1. copper germanide Cu3Ge (space group P63/mmc), (10-11)-oriented surface, film 12.2 angstroms in thickness: DFT-HSE06 calculated band gap 0.00 eV